Task: estimate the transition-state theory on r2SCAN+rVV10 result for the reaction Ge-Se + HBr → Ge-Br + H-Se of one molecule with one Ge-Se bond in amorphous GeSe2 (at one 2.65 Å bond picked as typical, with the attacked Ge bonded to 3 Se, and the leaving Se to 3 Ge at angles of 97° and 105° to the bond) (remark: not checked against measurements; a learned potential made the glass; the attacked bond doesn't fully break; no tunnelling or back reaction).
Answer: decadic logarithm of the kinetic prefactor in s⁻¹ with the zero-point vibrational term at 900 °C 13.0

Q: What does transition-state theory on r2SCAN+rVV10 give for the reaction As-As + HCl → As-Cl + H-As of one molecule with one As-As bond in As2Se3 (amorphous) (at one 2.53 Å bond picked for a low product, with the attacked As bonded to 2 Se and 1 As, and the leaving As to 1 Se and 2 As at angles of 85° and 95° to the bond) (remark: not checked against measurements; a learned potential made the glass; no tunnelling or back reaction)?
A: The decadic logarithm of the kinetic prefactor in s⁻¹ with the zero-point vibrational term at 900 °C is 13.7.